Computed values

- monoclinic TaHf5C6 (010) (C2/m, monoclinic), 9.7 Å film: HSE06 hybrid DFT (remark: doubtful) electronic density of states near the Fermi level (within about 0.2 eV) 0.213 states/eV per atom
- Mg2PdO4 (Cmmm), Ir substituting for Pd, 1 in 4: OFR2 total magnetization of the cell 0.999 μB, maximum local spin moment 0.632 μB
- monoclinic CuBSSe (010) (Cc, monoclinic), 10.8 Å film: DFT (PBEsol) IP 5.21 eV
- tetragonal Ag4TiSc (P4/mmm, tetragonal), Pt at the Ag position (PtAg) (next to 5 Ag, 4 Sc and 1 Ti), 1 in 16: DFT-LDA (remark: doubtful: it includes the strain energy of another functional's geometry) substitutional energy -1.55 eV
- monoclinic Pt2SrAs2 (001) (P2_1/c, monoclinic), 13.3 Å film: DFT (PBEsol) electronic density of states near the Fermi level (within about 0.4 eV) 0.456 states/eV per atom
- monoclinic In8Te3Se3S2 (Pm, monoclinic), neutral S antisite on the In site (SIn) (site 8 of 8), 32-atom cell: rVV10 total magnetization of the cell 0.925 μB, maximum local spin moment 0.299 μB
- tetragonal Ti2Zr2HfN5 (110) (I4mm, tetragonal), 8.9 Å film: DFT (PBEsol) surface formation energy 1.53 J m⁻²
- monoclinic TiSnF6 (C2/c, monoclinic), neutral H interstitial defect (H_i), 48-atom cell, from the pure elements: r²SCAN+D3(BJ) ΔEf 0.96 eV
- NbW2Se6 (Cm): optB88-vdW electronic density of states near the Fermi level (within about 0.4 eV) 0.402 states/eV per atom
- triclinic Sn3PtSr3 (P-1, triclinic), neutral N interstitial defect (N_i), 28-atom cell: r2SCAN meta-GGA electronic density of states near the Fermi level (within about 0.4 eV) 0.406 states/eV per atom
- cubic V4SbSe8 (001) (F-43m, cubic), 5.1 Å film: r2SCAN meta-GGA electronic density of states near the Fermi level (within about 0.2 eV) 0.262 states/eV per atom, degree of spin polarisation around EF 66.21 %, maximum local spin moment 1.907 μB
- tetragonal NiTa8 (110) (I4/mmm, tetragonal), 13.5 Å film: HSEsol calculated band gap 0.00 eV
- orthorhombic SiSe2 (Ibam), Cd substituting for Si, 1 in 12: r²SCAN+D3(BJ) substitutional energy 2.41 eV
- Sc3Zn7Ga2 (C2/m), Cd substituting for Ga, 1 in 6: DFT (PBEsol) electronic density of states near the Fermi level (within about 0.4 eV) 0.623 states/eV per atom
- tetragonal AlZn7Sr2 (P-4m2, tetragonal), neutral Al interstitial (Al_i), 30-atom cell: r2SCAN meta-GGA electronic density of states near the Fermi level (within about 0.4 eV) 0.403 states/eV per atom
- monoclinic vanadium(V) oxyfluoride (P2_1/c, monoclinic), two-dimensional (2D) nanosheet, 2 layers: HISS electron affinity 5.75 eV
- rhombohedral Pb3MgS4 (11-20) (R-3m, rhombohedral), 10.1 Å film: PET-MAD-S 1.6 (machine-learned potential) surface formation energy 0.49 J m⁻²
- orthorhombic AlGaZnSc (Pmmm, orthorhombic): DFT (PBEsol) electronic density of states near the Fermi level (within about 0.4 eV) 0.318 states/eV per atom
- monoclinic GaInAg2GeO6 (C2, monoclinic): revTPSS hole eff. mass (directional harmonic avg.) 1.776 mₑ
- Pb4Cd2S3Se3 (C2/m): r²SCAN+rVV10+SOC (remark: doubtful: it includes the strain energy of another functional's geometry) enthalpy of formation -0.61 eV/atom
- cubic Ga2La6NO (Fm-3m, cubic), neutral La interstitial (La_i), 30-atom cell: r²SCAN+D3(BJ)-ATM electronic density of states near the Fermi level (within about 0.4 eV) 0.666 states/eV per atom
- orthorhombic Ga4NP3 (Pmm2, orthorhombic), S at the P position (SP) (site 1 of 2), 1 in 12: r2SCAN meta-GGA a 3.714 Å, unit-cell edge length b 7.418 Å, cell length c 5.168 Å, mean distance between the dopant and its 4 nearest neighbours 2.412 Å, volumetric strain based on volume per atom 0.426 %
- Ti6TaCo5 (Immm): r2SCAN meta-GGA (remark: doubtful) wavenumber of the lowest-lying optical phonon at the Brillouin zone centre (negative if imaginary) 118.9 cm-1
- cubic AlWNb6 (Pm-3, cubic), neutral Nb antisite on the W site (NbW), 32-atom cell: vdW-DF-cx electronic density of states near the Fermi level (within about 0.4 eV) 0.877 states/eV per atom